Within GAM, the (001) surface of FePd3Cu [Cmcm] (7.7 Å film) (remark: doubtful: it includes the strain energy of another functional's geometry) is found to have a surface energy per unit area of 1.4 J m⁻².